Computed values

* PdCs$_3$Cl$_7$ (#127): DFT-HSE06 calculated lowest direct bandgap 2.22 eV, calculated energy gap including spin-orbit interaction 2.17 eV
* Sr$_2$Sb$_2$S$_5$ (#46): DFT-HSE06 calculated lowest direct bandgap 1.24 eV, calculated energy gap including spin-orbit interaction 1.11 eV, calculated smallest direct gap including spin–orbit coupling (SOC) 1.13 eV